Simulation summary

We ran HSE on Ca3Ta2Nb4O12 (No. 25) (temperature: 300) and found that its lattice thermal conductivity (LTC) along the highest-LTC direction, HSE06-BTE, 300 K is 30.13 W m-1 K-1, its isotopically pure mean κL at 300 K (HSE06, BTE) is 21.99 W m-1 K-1, its 4-phonon scattering normalised by total scattering for heat-transporting modes at 300 K (phonon Boltzmann equation, HSE06 hybrid DFT) is 3.2 %, its MFP below which phonons contribute 50% of κ_lat at 300 K (HSE06, BTE) is 75.4 nm, its κ_lat (a axis, 300 K, HSE06 BTE) is 27.42 W m-1 K-1 and its lattice thermal conductivity along the b axis at 300 K from the Boltzmann transport equation with HSE06 is 6.86 W m-1 K-1. We ran r2SCAN+DMFT at 600 K with no U on the anions, paramagnetic, at long wavelengths on inverse trirutile Cr2MoO6 (double counting: following, bands: r2scan, kelvin: 600, wavelength: 633) and found that its long-wavelength index of refraction from dynamical mean-field theory is 2.92. We ran a fit to the RPA's screening (on r2SCAN's bands) on α-sodium metaaluminate and found that its screening wavenumber is 1.45 Å⁻¹. When tantalum digermanide (No. 180) is calculated with GGA-PBEsol, the E_form is -0.32 eV/atom.